Calculations on CoO2 (Ima2) with r2SCAN+U yield a maximum on-site magnetic moment of 2.80 Bohr magnetons, a saturation magnetization of 0.00 T and an energetic preference for ferromagnetism over the lowest-lying alternative ordering of -688 meV per magnetic atom. Calculations on WIrB4 (Pmmn) (no spin) with r²SCAN yield a modulus of rigidity of 219 GPa and an E-modulus of 533 GPa. Calculations on BaLi<sub>2</sub>Te<sub>2</sub> (P-3m1) with PBE yield a ρ of 4.27 g/cm3 and a signed distance to the hull of all other phases (positive above) of 16 meV atom⁻¹. Calculations on VCrNiAl7 (I4/mmm) with r²SCAN yield a net magnetization of 0.00 μB/atom. Calculations on Be<sub>2</sub>LiNa<sub>2</sub>KF<sub>8</sub> (P-3m1) with r²SCAN yield a ρ of 2.79 g/cm3, a signed distance to the hull of all other phases (positive above) of 5 meV atom⁻¹ and an E<sub>coh</sub> per atom of 4.66 eV per atom. With PBE, we obtain for Ag<sub>2</sub>KSbSe<sub>4</sub> (I222) a formation energy of -0.37 eV per atom. Calculations on cubic nickel oxide with r2SCAN+U yield a frozen-geometry energy gain of ferromagnetic over antiparallel order of -111.9 meV per magnetic atom, a change in E<sub>AFM</sub> − E<sub>FM</sub> per 1% volume expansion of 3.35 meV per magnetic atom, a volume expansion with ferromagnetically aligned spins relative to antiferromagnetically aligned spins of 1.32 %, a FM/AFM ratio of local magnetic moment magnitudes of 1.03, a relative decrease in the AFM stabilization energy for a 1% volume expansion of 3.0 % and an AFM stabilization energy relative to FM order at identical geometry of 112 meV per magnetic atom. With HSE06, we obtain for TlRbF<sub>3</sub> (Fm-3m) a calculated electronic band gap of 3.03 eV. Calculations on In<sub>3</sub>TlTe<sub>6</sub> (Pm) with r²SCAN yield a net magnetization of 0.00 μB/atom. Calculations on K2Mn3S4 (C2/m) with r²SCAN yield a formation energy of -1.27 eV per atom. With r²SCAN, we obtain for Sn<sub>4</sub>BaAsTe<sub>4</sub> (R-3m) a volume of 32.5 Å^3/atom. Calculations on Fe<sub>4</sub>CaS<sub>2</sub> (P4<sub>2</sub>/mnm) with r²SCAN yield a volume of 14.1 Å^3/atom.